At the r²SCAN level, an O(i)-H(i) pair in Si (elemental silicon) (charge -1, Cs symmetry, local vibrational mode: the highest of 5, mainly a stretch of Si-H) shows a harmonic wavenumber of 1379 cm-1, a harmonic wavenumber (64-site cell, one k-point) of 1395 cm-1, a harmonic wavenumber (D in place of the defect's H) of 988 cm-1 and a harmonic wavenumber (³⁰Si in place of ²⁸Si at a Si 1.63 Å from the defect's H) of 1378 cm-1. At the rev-vdW-DF2 level, the band of the symmetric C-H stretch of CH3 bonded to C (3 modes per cell) at the reacting site after the step Hf(NEtMe)4 → Hf(NEtMe)3* + NEtMe* on bare β-Si3N4(0001) (1.5 nm² cell) (remark: such values missed their lab check in r2SCAN+rVV10; the product may have lower forms) shows a harmonic wavenumber (intensity-weighted mean) of 2934 cm-1.